At the r2SCAN+rVV10//rev-vdW-DF2 level, Ru(acac)3 adsorbed on Al-terminated RuAl(100) precovered with 4.3 C2H5 per nm² (1.61 nm² cell, acac: acetylacetonate) (remark: the same calculation in rev-vdW-DF2 missed its lab check on clean surfaces) shows an adsorption energy (negative values indicate binding) of -0.98 eV and an adsorption energy relative to that on the clean surface (positive = destabilized) of 2.44 eV.

At the RPBE//rev-vdW-DF2 level, N2H4 adsorbed on Ir(111) precovered with 7.8 CO per nm² (1.03 nm² cell) (remark: the same calculation in rev-vdW-DF2 missed its lab check on clean surfaces; the layer rearranges into a higher form than its reference, and a lower one may exist) shows an adsorption energy (negative values indicate binding) of -0.02 eV and an adsorption energy relative to that on the clean surface (positive = destabilized) of 0.72 eV.

According to RPBE//rev-vdW-DF2, H2 adsorbed on Al-terminated Ni2Al3(10-11) (remark: the same calculation in rev-vdW-DF2 missed its lab check) has an adsorption energy (negative values indicate binding) of 0.01 eV.

According to optB88-vdW//rev-vdW-DF2, Rh(CH2CHCH2)(CO)2 adsorbed on Rh(111) precovered with 7.9 O per nm² (1.01 nm² cell) (remark: the same calculation in rev-vdW-DF2 missed its lab check on clean surfaces; the layer rearranges into a higher form than its reference, and a lower one may exist; the search may have missed a lower arrangement of the layer) has an adsorption energy (negative values indicate binding) of -2.07 eV and an adsorption energy relative to that on the clean surface (positive = destabilized) of 1.18 eV.

At the optB88-vdW//rev-vdW-DF2 level, HI on the TMM-covered Ru(0001) surface (2.9 TMM nm⁻²) (1.02 nm² cell, tmm: trimethylenemethane) (remark: the same calculation in rev-vdW-DF2 missed its lab check on clean surfaces) shows an adsorption energy (negative values indicate binding) of -0.25 eV.

At the r2SCAN+rVV10 level, EtSH adsorbed on zinc-blende ZnS(110), with one H2S for each top Zn, a third of them split into SH and H (coverage 0.82 per nm², intact) (remark: not checked against measurements; at best metastable, as a reacted form is lower in r2SCAN+rVV10) shows an E_ads (negative for stable adsorption) of -0.42 eV.

At the rev-vdW-DF2 level, AlH3(N(CH3)3) adsorbed on Al-terminated γ-TiAl(110) precovered with 8.8 CH3 per nm² (in-plane cell area 1.37 nm²) (remark: this method missed its lab check on clean surfaces; the surface itself rearranges; the layer rearranges into a lower form than its reference; it may split as it lands; the search may have missed a lower arrangement of the layer; may include a further rebuilding of the surface; the layer is metastable) shows an adsorption energy (negative values indicate binding) of -1.46 eV and an adsorption energy relative to that on the clean surface (positive = destabilized) of 0.44 eV.

According to optB88-vdW//rev-vdW-DF2, the AlH2(acac) adsorbate on Pt(111) (acac: acetylacetonate) (remark: the same calculation in rev-vdW-DF2 missed its lab check) has an adsorption energy (negative values indicate binding) of -0.35 eV and a formation energy relative to Al(s), CH4(g), H2O(g) and H2(g) of 3.54 eV.

At the ωB97M-V//r2SCAN+rVV10 level, CH4 on hydroxylated monoclinic ZrO2(001) with 7.5 bridging OH per nm² (0.93 intact molecules per nm²) (remark: not checked against measurements) shows an E_ads (negative for stable adsorption) of -0.24 eV.

According to RPBE//rev-vdW-DF2, SiCl4 on Si-terminated NiSi2(111) with 7.8 preadsorbed CO per nm² (in-plane cell area 1.15 nm²) (remark: the same calculation in rev-vdW-DF2 missed its lab check on clean surfaces; an adsorbed state may be short-lived; the layer has a lower arrangement that the search missed; the layer is metastable) has an adsorption energy (negative values indicate binding) of 0.40 eV and an adsorption energy relative to that on the clean surface (positive = destabilized) of 0.17 eV.

According to r2SCAN+rVV10, isopropanol adsorbed on clean Ni(111) (1.20 intact molecules per nm²) (remark: this method missed its lab check) has an E_ads (negative for stable adsorption) of -0.90 eV.

According to RPBE//rev-vdW-DF2, atomic F adsorbed on Ru/Si-terminated CsCl-type RuSi(110) precovered with 4.1 F per nm² (in-plane cell area 0.97 nm²) (remark: the same calculation in rev-vdW-DF2 missed its lab check on clean surfaces) has an adsorption energy (negative values indicate binding) of -4.08 eV and an adsorption energy relative to that on the clean surface (positive = destabilized) of 0.22 eV.

According to rev-vdW-DF2, surface-bound AlH2F on aluminum-terminated NiAl(100) (remark: this method missed its lab check) has an adsorption energy (negative values indicate binding) of -2.59 eV and an energy of formation from Al(s), HF(g) and H2(g) of -3.03 eV.

According to rev-vdW-DF2, Al(dmap)Cl2 adsorbed on Al/Cu-terminated θ-CuAl2(101) (dmap: 1-dimethylamino-2-propoxide) (remark: this method missed its lab check) has an adsorption energy (negative values indicate binding) of -1.68 eV and a formation energy relative to Al(s), CH4(g), H2O(g), NH3(g), HCl(g) and H2(g) of -1.19 eV.

According to optB88-vdW//rev-vdW-DF2, atomic I on Ni2Si(100) (δ phase, axes b < a < c, Ni-terminated) precovered with 5.7 Cl per square nanometre (in-plane cell area 1.05 nm²) (remark: the same calculation in rev-vdW-DF2 missed its lab check on clean surfaces) has an adsorption energy (negative values indicate binding) of -2.66 eV and an adsorption energy relative to that on the clean surface (positive = destabilized) of 0.40 eV.

According to RPBE//rev-vdW-DF2, PF3-precovered Mo(110) (3.6 PF3 per nm²) with adsorbed N2 (in-plane cell area 1.12 nm²) (remark: the same calculation in rev-vdW-DF2 missed its lab check on clean surfaces) has an adsorption energy (negative values indicate binding) of -0.82 eV and an adsorption energy relative to that on the clean surface (positive = destabilized) of -0.04 eV.

At the r2SCAN+rVV10 level, SF6 adsorbate on θ-TaN(0001) with 100% NH occupancy of the next N layer sites (1.12 intact molecules per nm²) (remark: not checked against measurements; an idealized termination; at best metastable, as a reacted form is lower in r2SCAN+rVV10) shows an E_ads (negative for stable adsorption) of -0.26 eV.

According to rev-vdW-DF2, Cu(hfac)2 adsorbed on Al/Cu-terminated η2-CuAl(001) (axes b < c < a) (hfac: hexafluoroacetylacetonate) (remark: this method missed its lab check) has an adsorption energy (negative values indicate binding) of -5.24 eV and a formation energy relative to Cu(s), H2O(g), CH4(g), HF(g) and H2(g) of 15.31 eV.

According to vdW-DF2, InMe3 adsorbed on Co(0001), with a full layer of H in fcc hollows (1.19 intact molecules per nm²) (remark: not checked against measurements) has an E_ads (negative for stable adsorption) of -0.53 eV.

According to RPBE-D3//r2SCAN+rVV10, O3 on the α-cristobalite SiO2(101) facet with 4.9 Cl atoms per nm² (0.61 intact molecules per nm²) (remark: not checked against measurements; at best metastable, as a reacted form is lower in r2SCAN+rVV10) has an E_ads (negative for stable adsorption) of -0.11 eV.

At the rev-vdW-DF2//r2SCAN+rVV10 level, SiHMe3 adsorbed on fluorinated anatase TiO2(101), with 5.2 terminal F and 5.2 bridging F per nm² (0.86 intact molecules per nm²) (remark: not checked against measurements; at best metastable, as a reacted form is lower in r2SCAN+rVV10) shows an E_ads (negative for stable adsorption) of -0.29 eV.

According to RPBE//rev-vdW-DF2, Co(Me-amd)2 adsorbed on Co/Si-terminated CoSi(100) precovered with 2.6 Me-amd per nm² (1.56 nm² cell, Me-amd: N,N'-dimethylacetamidinate) (remark: the same calculation in rev-vdW-DF2 missed its lab check on clean surfaces; the surface itself rearranges; the layer rearranges into a higher form than its reference, and a lower one may exist) has an adsorption energy (negative values indicate binding) of 3.99 eV and an adsorption energy relative to that on the clean surface (positive = destabilized) of 6.42 eV.

At the rev-vdW-DF2//r2SCAN+rVV10 level, AlMe2(OiPr) adsorbed on amorphous Al2O3 with 7.2 F per nm² (0.90 intact molecules per nm²) (remark: not checked against measurements; one small patch, and a learned potential made the glass; counts from the monomer, though the vapour can be largely dimers; the surface is metastable, as it has a lower form; a bond of the surface opens) shows an E_ads (negative for stable adsorption) of -2.54 eV.

According to rev-vdW-DF2, SiCl4 on Si-terminated CoSi2(111) with 1.3 iPr-amd nm⁻² preadsorbed (1.49 nm² cell, iPr-amd: N,N'-diisopropylacetamidinate) (remark: this method missed its lab check on clean surfaces) has an adsorption energy (negative values indicate binding) of -0.46 eV.

At the ωB97M-V//r2SCAN+rVV10 level, PH3 adsorbed on the clean β-Si3N4(10-10) surface (0.76 intact molecules per nm²) (remark: not checked against measurements) shows an E_ads (negative for stable adsorption) of -1.23 eV.

At the r2SCAN+rVV10 level, AlEt3 adsorbed on amorphous HfO2 with 6.7 F per nm² (0.84 intact molecules per nm²) (remark: not checked against measurements; one small patch, and a learned potential made the glass; counts from the monomer, though the vapour can be largely dimers; the surface is metastable, as it has a lower form) shows an E_ads (negative for stable adsorption) of -1.97 eV.

At the rev-vdW-DF2//r2SCAN+rVV10 level, Hf(NEtMe)4 adsorbed on fluorinated bixbyite In2O3(111), with 3.4 bridging F per nm² (0.56 intact molecules per nm²) (remark: not checked against measurements; a bond of the surface opens) shows an E_ads (negative for stable adsorption) of -2.27 eV.

At the r2SCAN+rVV10 level, the NH2/NiO(100) adsorption system with a bare substrate (0.73 intact molecules per nm²) (remark: not checked against measurements; no Hubbard U) shows an E_ads (negative for stable adsorption) of -1.42 eV.

According to rev-vdW-DF2, Si2Cl6 adsorbed on Si-terminated Mo3Si(110) precovered with 14.8 F per nm² (in-plane cell area 1.35 nm²) (remark: this method missed its lab check on clean surfaces; the surface itself rearranges; the layer rearranges into a lower form than its reference; may include a further rebuilding of the surface) has an adsorption energy (negative values indicate binding) of -0.40 eV.

According to HSE06-D3//r2SCAN+rVV10, InMe3 adsorbed on GaN(0001), with H on three in four of the top Ga atoms (0.95 intact molecules per nm²) (remark: not checked against measurements; the slab has an unscreened polarization field; at best metastable, as a reacted form is lower in r2SCAN+rVV10; a bond of the surface opens) has an E_ads (negative for stable adsorption) of -1.60 eV.

At the ωB97M-V//r2SCAN+rVV10 level, pyridine adsorbed on bare tetragonal SrTiO3(001), SrO-ended (0.83 intact molecules per nm²) (remark: the real surface's reconstruction is left out) shows an E_ads (negative for stable adsorption) of -0.77 eV.

According to rev-vdW-DF2, surface-bound Ti(CH3)Cl3 on aluminum-terminated Al3Ti(110) (remark: this method missed its lab check) has an adsorption energy (negative values indicate binding) of -2.25 eV and a formation energy relative to Ti(s), CH4(g), HCl(g) and H2(g) of -5.18 eV.